DFT results

Formula & Symmetry & System & Method & Remark & Formation energy [eV] \\
\hline
RuGeS & Pmn21 & neutral Ge vacancy, 24-atom cell, from the pure elements & MS2 & doubtful: it includes the strain energy of another functional's geometry & 3.47 \\
GaTlZnO4 & R3m, no. 160 & neutral thallium-on-gallium antisite, vs. pure elements, 28 atoms/cell & RPBE & - & 3.57 \\
ZrHfS3Se & P3m1, no. 156 & neutral oxygen interstitial, vs. pure elements, 24 atoms/cell & DFT-PBE & doubtful: it includes the strain energy of another functional's geometry & -1.00 \\
GeBi4Te7 & P-3m1, no. 164 & neutral germanium-on-bismuth antisite (site 1 of 2), vs. pure elements, 36 atoms/cell & PET-OMAD-S (machine-learned potential) & doubtful: it includes the strain energy of another functional's geometry & 0.55 \\
W2Mo2Se7Te & Pm & neutral Se vacancy (site 6 of 7), 24-atom cell, from the pure elements & DFT-PBE & doubtful: it includes the strain energy of another functional's geometry & 2.65 \\
ordered WS1.75Se0.25 & P3m1, no. 156 & neutral tungsten vacancy (site 1 of 4), vs. pure elements, 48 atoms/cell & MACE-MPA-0+D3(BJ) (machine-learned potential) & - & 4.61 \\
GeSi6C6Sn & Cm, no. 8 & neutral silicon vacancy (site 3 of 6), vs. pure elements, 42 atoms/cell & revPBE & doubtful: it includes the strain energy of another functional's geometry & 5.82 \\
GeSb2Te4 & R3m, no. 160 & neutral oxygen interstitial, vs. pure elements, 28 atoms/cell & DFT-PBE & doubtful: it includes the strain energy of another functional's geometry & -0.58 \\
ordered Sn0.125Si0.375Ge0.5 & Amm2, no. 38 & neutral hydrogen interstitial, vs. pure elements, 32 atoms/cell & DFT-r2SCAN & doubtful: it includes the strain energy of another functional's geometry & 1.38 \\
Al2Ga2N3P & Cm, no. 8 & neutral nitrogen-on-phosphorus antisite, vs. pure elements, 32 atoms/cell & DFT-PBE & - & -2.12 \\
SnSSe & Imma, no. 74 & neutral selenium-on-sulfur antisite, vs. pure elements, 24 atoms/cell & DFT-r2SCAN & - & 0.14 \\
GeSi2C2Sn & P3m1, no. 156 & neutral oxygen interstitial, vs. pure elements, 24 atoms/cell & DFT-PBE & - & -2.21 \\
ordered W0.75Mo0.25Se2 & P-6m2, no. 187 & neutral selenium vacancy (site 2 of 4), vs. pure elements, 36 atoms/cell & MACE-MPA-0+D3(BJ) (machine-learned potential) & - & 3.06 \\
Tl3AsSe3 & R3m & neutral Se vacancy, 28-atom cell, from the pure elements & PET-OMat-S (machine-learned potential) & - & 1.33 \\
MoSiC2 & P3m1 & neutral Mo vacancy (site 2 of 2), 32-atom cell, from the pure elements & DFT-PBE & doubtful: it includes the strain energy of another functional's geometry & 3.35 \\
Ni3CoSi8 & Pmmm, no. 47 & neutral nickel vacancy (site 1 of 2), vs. pure elements, 24 atoms/cell & SevenNet-l3i5 (machine-learned potential) & - & 1.43 \\
ordered Hf0.75Ti0.25O2 & C222, no. 21 & neutral oxygen vacancy (site 2 of 3), vs. pure elements, 36 atoms/cell & MACE-MPA-0+D3(BJ) (machine-learned potential) & - & 6.18 \\
ordered MoSe1.5Te0.5 & P3m1, no. 156 & neutral selenium-on-tellurium antisite, 24-atom supercell at -1.5% equibiaxial strain parallel to (0001), pure elements as reservoirs & PBE+D3(BJ) & - & -0.84 \\
TiTaN2 & P-3m1 & neutral Ti vacancy, 36-atom cell, from the pure elements & DFT-PBE & - & 2.65 \\
BiSbSeTe2 & - & neutral Sb vacancy (next to 2 Se and 4 Te) in a sheet, 20-atom cell, from the pure elements & DFT (LDA) & doubtful: it includes the strain energy of another functional's geometry & 1.90 \\
Ga2BP3 & Cc, no. 9 & neutral boron-on-gallium antisite (site 1 of 2), vs. pure elements, 36 atoms/cell & DFT (LDA) & - & 0.96 \\
ordered Ga0.75Al0.25Sb & Pmm2, no. 25 & neutral aluminum vacancy, vs. pure elements, 32 atoms/cell & DFT (LDA) & doubtful & 2.23 \\
ordered AlP0.5As0.5 & P-4m2, no. 115 & neutral aluminum-on-phosphorus antisite, vs. pure elements, 32 atoms/cell & PW91 & doubtful: it includes the strain energy of another functional's geometry & 3.96 \\
Al6WNb & Cmmm, no. 65 & neutral aluminum vacancy (site 2 of 3), vs. pure elements, 32 atoms/cell & DFT (LDA) & doubtful: it includes the strain energy of another functional's geometry & 1.28 \\
ordered GaAs0.8Sb0.2 & Cm, no. 8 & neutral gallium vacancy (site 3 of 5), vs. pure elements, 30 atoms/cell & DFT-PBEsol & - & 1.39 \\
HfTiTa2Si8 & Pm & neutral Ta-on-Si antisite (site 3 of 8), 24-atom cell, from the pure elements & DFT-r2SCAN & - & 1.49 \\
Zn2Hg3SeTe4 & Cm, no. 8 & neutral selenium-on-mercury antisite (site 2 of 3), vs. pure elements, 30 atoms/cell & DFT-PBEsol & - & 1.46 \\
NiCo3Si8 & Cmmm, no. 65 & neutral cobalt self-interstitial, vs. pure elements, 24 atoms/cell & DFT-r2SCAN & doubtful: it includes the strain energy of another functional's geometry & 0.25 \\
HgZnS2 & Cm & neutral Zn vacancy, under +0.5% of biaxial strain in the (10-10) plane (on the ordered crystal's own axes), 32-atom cell, from the pure elements & DFT-PBEsol & - & 3.34 \\
cubic InAs & F-43m, no. 216 & neutral indium self-interstitial, 32-atom supercell, In-rich conditions & DFT-PBE & - & 2.49 \\
β-Ge3N4 & P63/m, no. 176 & neutral nitrogen vacancy (site 1 of 2), 28-atom supercell, N-rich conditions & DFT (LDA) & doubtful: it includes the strain energy of another functional's geometry & 3.45 \\
Bi2Sb4Te9 & P1, no. 1 & neutral tellurium vacancy (site 6 of 9), vs. pure elements, 30 atoms/cell & r2SCAN+D3(BJ) & - & 1.77 \\